Computed values

1. Ag2LiSi (Fm-3m): PET-OMAD-S (machine-learned potential) Hill shear modulus 32.21 GPa, modulus of elasticity (Hill average) 86.15 GPa, C11 103.3 GPa, C12 80.73 GPa, C44 62.77 GPa, νH 0.337
2. CNNb2W2 (P4mm): PBEsol incompressibility 316 GPa